Cu$_{2}$O(100) model of the Cu native oxide, with 5.6 bridging OH sites per nm², reaction O-H* + HfI4 → O-HfI3* + HI, 1.43 nm² cell / optB88-vdW//r2SCAN+rVV10 (remark: r2SCAN+rVV10 missed its lab check on barriers; includes a rearrangement of the surface) / activation energy from the adsorbed state 1.09 eV